Simulation summary

bare β-Ga2O3(010), ordered monolayer of the phosphonic acid C8H19O3P (R-PO(OH)2 → RPO3H* + H*, R = octyl, H* on a surface anion), 2.91 molecules per nm², 2 per cell; rev-vdW-DF2 (remark: this kind of calculation missed its lab check; such tilts were far too large; protons moved, so the layer isn't quite the equation's product; includes a rearrangement of the surface); mean tilt of the tails from the surface normal: 57.5 degrees
gallium monophosphide, V_Ga–Si_Ga pair, charge 0, spin 1, about Cs symmetry, nucleus: P with 4 Ga at 2.36 to 2.39 Å, 3.85 Å from the atom with the most spin, mean of 2 alike; HSE06 hybrid DFT (remark: the isotropic part lacks core polarization); isotropic ³¹P hyperfine coupling a: 20.5 MHz; axial ³¹P hyperfine coupling b (A∥ = a + 2b): 7.92 MHz
Si(100)-2×1 saturated with one NH2 and one H per dimer (NH2 groups aligned on one side of the row), band of the Si-H stretch of SiH bonded to three Si (one mode per cell) at the reacting site before the step N-H* + Hf(NEtMe)4 → N-Hf(NEtMe)3* + HNEtMe, slab model with a cell area of 1.2 nm²; rev-vdW-DF2; harmonic wavenumber: 2047 cm-1
4H-carborundum (#186), S_C, 4H polytype, charge +1, spin 1/2, on the hexagonal site of C, about Cs symmetry, nucleus: Si with 4 C at 1.88 to 1.90 Å, 2.72 Å from the atom with the most spin; HSE06 hybrid DFT (remark: the isotropic part lacks core polarization); principal ²⁹Si hyperfine value (smallest in size): 0.15 MHz; principal ²⁹Si hyperfine value (middle in size): 6.52 MHz; principal ²⁹Si hyperfine value (largest in size): 6.56 MHz
amorphous SiO2 terminated with 2.1 OSiMe3 and 2.1 OH per nm², C atom (in C7H6O; bonded to H and 2 C; one of 5 alike) of reacted benzaldehyde (turned into C8H9O (with CH3 from the slab, on Si)), adsorption density 0.69 nm⁻²; PBEsol ΔSCF on r2SCAN+rVV10 geometries (remark: its lab check passed, but had no case like this; one small patch, and a learned potential made the glass; the surface is metastable, as it has a lower form; other products may be lower); core-level C 1s binding energy (from the vacuum level of the adsorbate-free surface, calibrated to one measured line): 289.30 eV
amorphous oxide of Ga and Zn in the atomic ratio 1:1, Zn atom (bonded to 4 O; 2.44 Å from the defect) at interstitial H (charge +1; as a hydroxyl; nearest metals Zn at 2.4 Å, Zn at 2.4 Å, Zn at 2.6 Å, Ga at 2.7 Å and Zn at 2.7 Å); r2SCAN meta-GGA (remark: not checked against measurements; a learned potential made the glass; includes a lasting rearrangement of the glass; without the cell's charged background, about 0.2 eV higher per unit of positive charge; with the core hole its sign may differ); initial-state Zn 1s binding-energy shift (relative to its element's mean in the defect-free film): 0.13 eV; initial-state Zn 1s binding-energy shift (relative to the same atom without the defect): -0.27 eV
bare (111)-oriented aluminum surface, ordered monolayer of the carboxylic acid C9H18O2 (R-COOH → RCOO* + ½ H2, R = octyl), molecules packed at 4.84 per nm², 1 to a cell; optB88-vdW on rev-vdW-DF2 geometries (remark: not checked against measurements; noisy by about 0.05 eV); work function of the uncoated surface: 4.26 eV
amorphous oxide of Ga and Zn in the atomic ratio 5:1, Ga atom (bonded to 5 O at 1.85 to 2.02 Å), melt-quench model no. 4, without defects; LAK on r2SCAN geometries (remark: such values missed their lab check; a learned potential made the glass; the sign means little, as η is near 1); quadrupole coupling C_Q of ⁷¹Ga: 11.6 MHz
amorphous oxide of Ga and Zn in the atomic ratio 1:2, O atom (neighbours Ga at 1.83 Å (which has 4 O), Zn at 1.91 Å (4 O), Zn at 1.95 Å (4 O); 3.77 Å from the defect) at an O vacancy holding one H (charge -1; as H on metal; the missing O was bonded to 4 Zn; nearest metals Zn at 1.8 Å, Zn at 1.8 Å, Zn at 2.0 Å, Zn at 2.2 Å and Ga at 3.1 Å); r2SCAN meta-GGA (remark: such values missed their lab check; a learned potential made the glass; it may ionize in a larger cell; metals trap two of the electrons, and in HSE06 such forms are almost never as stable as charge +1); quadrupole coupling C_Q of ¹⁷O: 4.23 MHz; field-gradient asymmetry η: 0.81
amorphous oxide of In and Zn in the atomic ratio 1:5, O atom (neighbours Zn at 1.90 Å (which has 3 O), Zn at 1.92 Å (4 O), Zn at 2.01 Å (4 O), Zn at 2.04 Å (4 O); 2.4 Å from the defect) at an O vacancy (charge +2; the missing O was bonded to 4 Zn; nearest metals Zn at 1.9 Å, Zn at 2.3 Å, Zn at 2.3 Å, Zn at 2.6 Å and Zn at 3.1 Å), 1 eV smearing, energy calibration from the experimental ZnO peak position; LAK with a full core hole on r2SCAN geometries (remark: such values missed their lab check; a learned potential made the glass); onset of the O K-edge absorption (where the cross-section reaches 0.25 Mb): 531.62 eV; centroid of the O K-edge absorption (over 528 to 548 eV): 538.88 eV; peak energy of the O K-edge absorption (1st of 3 peaks): 535.0 eV; peak energy of the O K-edge absorption (2nd of 3 peaks): 540.5 eV; peak energy of the O K-edge absorption (3rd of 3 peaks): 542.9 eV
HfS2 (P-3m1) with V on 2.08% of the Hf sites (3.1×10²⁰ cm⁻³), bulk layered crystal, periodic array of neutral dopants, at the undoped r2SCAN+rVV10 lattice, no spin-orbit coupling; LAK on r2SCAN+rVV10 geometries (remark: not checked against measurements); theoretical mean energy of the majority-spin impurity band in the gap (above the valence band edge): 0.70 eV; theoretical bottom of the majority-spin impurity band in the gap (above the valence band edge): 0.68 eV; theoretical top of the majority-spin impurity band in the gap (above the valence band edge): 0.73 eV; filling of the majority-spin impurity band in the gap: 0.0 %; share on V of the majority-spin impurity band in the gap: 80 %; share on V's neighbors of the majority-spin impurity band in the gap: 12 %
O3 adsorbed on Ir(111) already carrying 7.8 Cl adatoms per square nanometre, periodic surface cell of 1.03 square nanometres; rev-vdW-DF2 (remark: an adsorbed state may be short-lived; only a state on top of the layer, and a chemisorbed one may have been missed; it may split as it lands; the search may have missed a lower arrangement of the layer); longest O-O bond length within the adsorbate: 1.29 Å
bare Ge(100), with buckled dimers (p(2×2)), O atom (bonded to C; one of 2 alike) of intact adsorbed CoCp(CO)2, coverage 0.78 per nm²; HSE06 ΔSCF on r2SCAN+rVV10 geometries (remark: not checked against measurements; less sure, as electrons probably drifted into a level that the hole pulls down); core-level O 1s binding-energy shift (relative to O bonded to C in gaseous CoCp(CO)2): -0.27 eV
HfZrO4 (Pc), Mg on Hf's site next to interstitial H, net spin 1 μB at charge +2 and 0 μB at charge +1, in a metastable form at charge +1; DD-r2SCAN + one-dimensional multiphonon theory with HSE06 coupling (remark: the host also self-traps holes; from an extrapolated curve; such values missed their lab check badly, and real capture can be far faster); direct multiphonon capture cross-section at 300 K (hole capture at charge +1): 1.2e-16 cm²
cleavage of the Si–Si bond in the Si cluster model SiF3-SiH2OH by aqueous F⁻, plus 3 explicit H2O, etchant conc. 1 M, proceeding associatively on a path other than the lowest found; r2SCAN-D4/SMD//B3LYP-D4 (remark: this method missed its lab check); Gibbs energy barrier at 25 °C (largest rise from the reactants or any minimum reached first): 92.0 kJ/mol
magnesium monoxide, Pd_Mg, charge 0, spin 1, about Oh symmetry, nucleus: Mg with 6 O at 2.10 to 2.11 Å, 2.98 Å from the atom with the most spin, mean of 12 alike; PBEsol on HSE06 geometries; quadrupole coupling eQVzz/h of ²⁵Mg: 1.23 MHz; net spin on the atom (in its Voronoi cell): -0.002 electrons
amorphous indium gallium zinc oxide with an atomic ratio of In:Ga:Zn = 1:3:6, Zn atom (bonded to 4 O; 2.53 Å from the defect) at an O vacancy holding two H (charge +2; as one H on metal and a hydroxyl; the missing O was bonded to 1 Ga and 3 Zn; nearest metals Ga at 1.6 Å, Zn at 2.1 Å, Zn at 2.1 Å, Zn at 2.6 Å and In at 3.4 Å); r2SCAN meta-GGA (remark: not checked against measurements; a learned potential made the glass; without the cell's charged background, about 0.2 eV higher per unit of positive charge; with the core hole its sign may differ); initial-state Zn 1s binding-energy shift (relative to its element's mean in the defect-free film): 0.30 eV; initial-state Zn 1s binding-energy shift (relative to the same atom without the defect): 0.53 eV
monoclinic HfO2 (P21/c) alloyed with Sr and Mo at 6.25% and 6.25% of the metal sites, respectively, stress-free, Hf28Sr2Mo2O64 SQS supercell, one configuration; HSE06 hybrid DFT (remark: not checked against measurements); mean optical permittivity: 4.33
single oxygen vacancy near the interface between (100)-oriented orthorhombic HfO2 and the amorphous SiO2 beneath it, 5.7 Å into the orthorhombic HfO2 from interface 2, at a site bonded to 3 Hf, Fermi level at the VBM of orthorhombic HfO2, against O2 molecules; r2SCAN meta-GGA (remark: one site in one model; not checked against measurements); formation energy (charge +1): 3.60 eV; formation energy (charge 0): 6.94 eV; formation energy (charge -1): 11.41 eV; formation energy (charge -2): 15.88 eV
fluorine incorporated in place of oxygen in an amorphous oxide of In, Ga and Zn in the atomic ratio 3:1:2, O site, original bond lengths Ga–O 1.85 Å, Zn–O 2.02 and 2.05 Å, In–O 2.11 Å; HSE06 hybrid DFT (remark: a learned potential made the glass; not checked against measurements; one site in one model); Fermi level, counted upwards from the conduction band minimum, at which the ion takes two electrons and parts into a neutral O vacancy and a distant ion (charge +1): 0.58 eV
decomposition of CH3OH* to CH2OH* + H* over Rh(211) in the presence of coadsorbed cyclopentadienyl (Cp) at 1.7 nm⁻², periodic surface cell of 1.78 square nanometres; r2SCAN+rVV10//rev-vdW-DF2 (remark: not checked against measurements; the search may have missed a lower arrangement of the layer; the slab's lower magnetic state isn't used); reaction energy (each species adsorbed separately): -0.49 eV
amorphous indium gallium zinc oxide with an atomic ratio of In:Ga:Zn = 1:4:1, Ga atom (with a share of the trapped electrons; neighbours O at 1.90, 1.93 and 1.96 Å; nearest metal Ga at 2.42 Å; 1.24 Å from the defect) at an O vacancy (charge 0; the missing O was bonded to 3 Ga; nearest metals Ga at 1.2 Å, Ga at 1.7 Å, Ga at 3.0 Å, Zn at 3.1 Å and Ga at 3.5 Å); r2SCAN meta-GGA (remark: not checked against measurements; a learned potential made the glass; with the core hole its sign may differ); initial-state Ga 1s binding-energy shift (relative to its element's mean in the defect-free film): 0.07 eV; initial-state Ga 1s binding-energy shift (relative to the same atom without the defect): 0.10 eV
amorphous oxide of Ga and Zn in the atomic ratio 2:1, O atom (bonded to 1 Ga and 2 Zn; 3.18 Å from the defect) at an O vacancy holding two H (charge +2; as one H on metal and a hydroxyl; the missing O was bonded to 2 Ga and 1 Zn; nearest metals Zn at 1.7 Å, Ga at 1.8 Å, Ga at 3.1 Å, Ga at 3.3 Å and Ga at 3.3 Å); LAK on r2SCAN geometries (remark: such values missed their lab check; a learned potential made the glass; includes a lasting rearrangement of the glass); quadrupole coupling C_Q of ¹⁷O: -3.34 MHz
Cl penetration TS at CoSi2(110) (Co/Si-terminated), θ_Cl = 1.2 atoms/nm², between the lowest energy minima in the depth ranges 0–2.15 Å and 2.15–4.3 Å; rev-vdW-DF2 (remark: the saddle leads to a state with a displaced host atom); vibrational frequency of Cl in the fixed host (lower of two modes across the path): 239 cm⁻¹; vibrational frequency of Cl in the fixed host (higher of two modes across the path): 329 cm⁻¹
corundum (aluminium oxide), H_i–Ca_Al pair, charge +1, spin 1/2, about C1 symmetry, nucleus: Al with 6 O at 1.85 to 1.98 Å, 1.87 Å from the atom with the most spin; DD-PBE0 on HSE06 geometries (remark: the isotropic part lacks core polarization); isotropic ²⁷Al hyperfine coupling a: -13.5 MHz; axial ²⁷Al hyperfine coupling b (A∥ = a + 2b): 0.79 MHz
molybdenum (#229), Mg-O pair (Mg on Mo's site and interstitial O), 108-site cell, d_pair = 1.84 Å, 4 host neighbors in common, CN(O–Mo) = 5; PBEsol on rescaled r2SCAN geometries (remark: not checked against measurements; the interaction reaches far, so further shells and periodic images may matter); binding energy (positive if they attract): 1.186 eV
InAl3P4 (#215), Re_In, atomically ordered alloy; HSE06 hybrid DFT; distance from the Re atom to its nearest neighbour, P (charge -1): 2.32 Å; displacement of the Re atom from the lattice site (charge -1): 0.07 Å
TiN (Fm-3m), cleavage through a sheet of Si on Ti sites in the (100) plane, 2.79 Si per nm² or 1 per 4 primitive cells of the plane, neutral cell, cut between atomic planes 2.12 Å apart, with Ti and N outermost on both sides; r2SCAN meta-GGA; traction (at a rigid opening of 0.25 Å): 31.1 GPa; traction (at a rigid opening of 0.37 Å): 33.2 GPa; traction (at a rigid opening of 0.45 Å): 32.5 GPa; traction (at a rigid opening of 0.65 Å): 27.5 GPa; traction (at a rigid opening of 0.9 Å): 19.2 GPa; traction (at a rigid opening of 1.4 Å): 7.90 GPa
bare, unpassivated (-111) surface of the monoclinic polymorph of ZrO2, W atom (bonded to 6 F, and to O of the surface) of intact adsorbed WF6, adsorption density 0.75 nm⁻²; HSE06 ΔSCF on r2SCAN+rVV10 geometries (remark: not checked against measurements; at best metastable, as a reacted form is lower; less sure, as electrons probably drifted into a level that the hole pulls down; less sure for a transition metal in a compound); core-level W 4f7/2 binding-energy shift (relative to W bonded to 6 F in gaseous WF6): -3.07 eV
B20 ruthenium monosilicide, K_i; r2SCAN meta-GGA (remark: a lower state may be missing; the guest may have taken a host atom's site); unpaired electrons (charge +1): 0.0; unpaired electrons (charge 0): 1; local moment on the K atom (charge 0, in its PAW sphere): 0.01 μB
o-hafnium dioxide (#29), H_i–Y_Hf pair, charge +1, spin 1/2, about C1 symmetry, nucleus: Hf with 7 O at 2.03 to 2.31 Å, 4.53 Å from the atom with the most spin; HSE06 hybrid DFT (remark: the electron may be partly the host's own; the isotropic part lacks core polarization); principal ¹⁷⁷Hf hyperfine value (smallest in size): -0.29 MHz; principal ¹⁷⁷Hf hyperfine value (middle in size): -0.46 MHz; principal ¹⁷⁷Hf hyperfine value (largest in size): 6.55 MHz
titanium trialuminide (#139), vacancy-mediated migration of K, Al-site substitutional–vacancy pair, vacancy also on the Al site; RPBE on r2SCAN geometries (remark: not checked against measurements; activation energies built on it missed their lab check); migration barrier (within the (001) plane): 1.57 eV; upper bound on the migration barrier (in all three dimensions): 2.21 eV; top of the highest hop in which the guest moves (above the lowest guest-vacancy pair): 1.57 eV